When RbTaF6 (space group R-3) is calculated with r²SCAN, the volume is 16.2 Å³ per atom.
We ran r2SCAN+rVV10 on Hf₄S₈Sb₂Te₃ (space group #143) and found that its volume is 29.0 Å³ per atom.
When RaSn₁₂Te₁₃ (space group #1) is calculated with r2SCAN+rVV10, the volume is 33.1 Å³ per atom.
We ran r²SCAN on Hf4MoGe3 (space group I4/mcm) and found that its volume is 17.9 Å³ per atom.
When CoGa5O9 (space group P-1) is calculated with r²SCAN, the volume is 10.2 Å³ per atom.
We ran r²SCAN on Ba7Hf4Nb2O18N (space group I4/mmm) and found that its volume is 14.8 Å³ per atom.
When Mg₂S₄Sn (space group #91) is calculated with r2SCAN+rVV10, the volume is 21.3 Å³ per atom.
When Sc4O4N (space group R-3m) is calculated with PBEsol, the volume is 11.0 Å³ per atom.